Computed values

We ran HSE06 on Cu2ZnSiS3Se(0 1 0) [Cm] (3.7 Å film) and found that its E_surf is 0.45 J/m².

We ran r2SCAN on the (100) surface of Co3Ag2Al [C2/m] (8.1 Å film) (remark: doubtful: it includes the strain energy of another functional's geometry) and found that its E_surf is 1.60 J/m².

We ran HSE12s on MgCd2S3(0 1 0) [Cmc21] (10.6 Å film) (remark: doubtful: it includes the strain energy of another functional's geometry) and found that its E_surf is 0.46 J/m².

When Cu2GeSe2Te(0 1 0) [Imm2] (11.9 Å film) is calculated with mBEEF (remark: doubtful: it includes the strain energy of another functional's geometry), the E_surf is 0.23 J/m².

We ran r2SCAN+SOC on V2MoB4(1 0 0) [Immm] (7.5 Å film) (remark: doubtful: it includes the strain energy of another functional's geometry) and found that its E_surf is 3.55 J/m².

We ran PBEsol on Ni2Cu3Al3(10-10) [P-62m] (5.6 Å film) and found that its E_surf is 2.08 J/m².

When the (010) surface of RbAu2AsS4 [I222] (11.8 Å film) is calculated with HSE06, the E_surf is 0.06 J/m².

We ran r2SCAN on La3Pt3P2(0 1 0) [Cmcm] (11.0 Å film) and found that its E_surf is 0.99 J/m².